Computed values

free-standing ZrO<sub>2</sub> slab (parent phase: tetragonal P42/nmc, orientation: (110), cation layers: 6), indexing cell 3.6 Å × 3.6 Å × 5.2 Å, NH<sub>3</sub> uptake of 2 per 26 Å² per side | HSE06 on r2SCAN+rVV10 geometries (remark: not checked against measurements; the bare film is only metastable; it may have no barrier to the lower form; sensitive to the arrangement of H; only metastable) | ionisation energy change ΔIE from the bare film (bulk band-edge reference, two-face average) -2.68 eV
substrate-free HfO<sub>2</sub> film with a thickness of 8 cation layers, cut parallel to the (101) plane of the polar Pca21 crystal, polarized along c, with F⁻ adsorbates on the positive surface and fluorine substituted for oxygen on the negative, each at a coverage of 2 per 36 Å² | HSE06 on r2SCAN+rVV10 geometries (remark: not checked against measurements; the bare film is only metastable; it may have no barrier to the lower form; only metastable) | ionisation energy change ΔIE from the bare film (bulk band-edge reference, two-face average) 0.89 eV